HSE06-D3//r2SCAN+rVV10 gives WCl5 on fluorinated r-TiO2(110) with terminal and bridging F densities of 5.2 and 5.2 nm⁻² (coverage 0.87 per nm², intact) (remark: not checked against measurements; the program warned about an electronic state; a self-trapped state could be lower; the gap nearly closes, so it's sensitive to the cell and method; depends on the slab's thickness; the surface is metastable, as it has a lower form) a ΔE_ads (negative means binding) of -0.97 eV.

vdW-DF2 predicts that adsorbed OH on Cu(100) with a c(2×2) Cl overlayer at 0.5 ML coverage in four-fold hollow sites (coverage 0.99 per nm², intact) (remark: not checked against measurements) has a ΔE_ads (negative means binding) of -2.33 eV.